Crystal, Symmetry, Functional, B_0 [GPa]
HfZrN₂, "P6̄m2, hexagonal", PET-OMat-S (machine-learned potential), 236